Calculated properties

| formula | symmetry | theory | result |
|---|---|---|---|
| Co2Ag3Cu | P3m1, No. 156 | SevenNet-0 (machine-learned potential) | elastic tensor component C44 22.85 GPa; polycrystalline Poisson's ratio ν (Hill average) 0.369; longitudinal wave speed cL in a polycrystal 4.159 km s⁻¹; S-wave velocity of the polycrystalline material 1.894 km s⁻¹; θD from elastic constants 259.2 K |
| Nb2RuAl3 | P6_3/mmc, No. 194 | HSE06 | elastic tensor component C44 118.4 GPa; highest phonon frequency at q = 0 for the cell used in the calculation 526.3 cm-1; polycrystalline Poisson's ratio ν (Hill average) 0.272; longitudinal wave speed cL in a polycrystal 6.865 km s⁻¹; S-wave velocity of the polycrystalline material 3.845 km s⁻¹; θD from elastic constants 513.1 K |
| MoSiC2 | P-4m2, No. 115 | MACE-MPA-0 (machine-learned potential) | elastic tensor component C44 58.02 GPa; polycrystalline Poisson's ratio ν (Hill average) 0.305 |
| Cs2MgMnF6 | P4/mmm | r2SCAN | elastic tensor component C44 44.79 GPa; largest atomic spin magnetic moment 4.631 μB; polycrystalline Poisson's ratio ν (Hill average) 0.274; longitudinal wave speed cL in a polycrystal 4.993 km s⁻¹; S-wave velocity of the polycrystalline material 2.784 km s⁻¹; θD from elastic constants 371.1 K |